Formula & Space group & Case & Theory & Remark & Result \\
\hline
gallium arsenide & F$\bar{4}$3m, no. 216 & As-site C at a perfect (undissociated) screw dislocation, Burgers vector 1/2⟨110⟩, line along ⟨110⟩, core structure: glide set, reconstructed with a double period, one defect per 16.0 Å of line & r²SCAN & this method missed its lab check in Si & defect–dislocation binding energy for q = -1, positive for attraction 0.26 eV \\
tungsten & Im$\bar{3}$m, no. 229 & Pt solute substituting for W at the screw dislocation with Burgers vector 1/2⟨111⟩, dislocation with b = 1/2⟨111⟩ lying along ⟨111⟩, defect–image distance 8.2 Å along the line & r2SCAN on PBEsol geometries & this method missed its lab check & dislocation binding energy E$_b$ (E$_b$ > 0 means attraction) 1.37 eV \\
Co & P63/mmc & Co vacancy at the prismatic ⟨a⟩ edge dislocation, Burgers vector 1/3⟨11-20⟩, line along [0001], glide plane (1-100), one defect per 8.2 Å of line & RPBE & the same calculation in r2SCAN missed its lab check in other metals & dislocation binding energy E$_b$ (E$_b$ > 0 means attraction) 1.02 eV \\
silicon carbide & P6$_3$mc, no. 186 & substitutional Ti on the Si site at the Si-core vacancy-type Frank partial, polytype 4H, Burgers vector b = 1/4[0001], line sense ⟨11-20⟩, fault lying in (0001), best core structure located, defects 12.3 Å apart along the core & HSE06 on r2SCAN geometries & the same calculation in r2SCAN missed its lab check in Si; the clean core has a lower form, which was corrected for & defect–dislocation binding energy for q = 0, positive for attraction 1.08 eV \\
silicon & Fd$\bar{3}$m, no. 227 & Ta on an interstitial site at the Shockley partial with a 30° angle between Burgers vector and dislocation line, Burgers vector 1/6⟨112⟩, line along ⟨110⟩, glide plane (111), core structure: glide set, with its core atoms paired along the line, one defect per 15.4 Å of line & r²SCAN & this method missed its lab check & E$_b$ to the dislocation (E$_b$ > 0 attractive), E$_F$ − E$_{VBM}$ = 0.14 eV 0.34 eV; E$_b$ to the dislocation (E$_b$ > 0 attractive), E$_F$ − E$_{VBM}$ = 0.73 eV 0.16 eV \\
iridium & Fm$\bar{3}$m, no. 225 & Ir interstitial at the 60° 1/2⟨110⟩ dislocation, b = 1/2⟨110⟩, line direction ⟨110⟩, slip plane (111), defect spacing of 8.1 Å along the line & RPBE on PBEsol geometries & the same calculation in r2SCAN missed its lab check in other metals; may not be converged with the cell's size & dislocation binding energy E$_b$ (E$_b$ > 0 means attraction) 6.98 eV \\
molybdenum & Im$\bar{3}$m, no. 229 & C_i at the pure edge dislocation, b = (1/2)⟨111⟩,, b = 1/2⟨111⟩, line direction ⟨112⟩, slip plane (110), defect spacing of 7.7 Å along the line & GGA-PBEsol & the same calculation in r2SCAN missed its lab check in other metals & dislocation binding energy E$_b$ (E$_b$ > 0 means attraction) 1.64 eV \\
germanium & Fd$\bar{3}$m, no. 227 & Sn substituting for Ge at the 90° Shockley partial, Burgers vector 1/6⟨112⟩, line along ⟨110⟩, glide plane (111), core structure: glide set, with the double-period reconstruction, one defect per 16.1 Å of line & HSE06 on r2SCAN geometries & the same calculation in r2SCAN missed its lab check in Si; an electronic state is unsure & E$_b$ to the dislocation (E$_b$ > 0 attractive), E$_F$ − E$_{VBM}$ = 0.04 eV 0.36 eV; E$_b$ to the dislocation (E$_b$ > 0 attractive), E$_F$ − E$_{VBM}$ = 0.61 eV 0.36 eV \\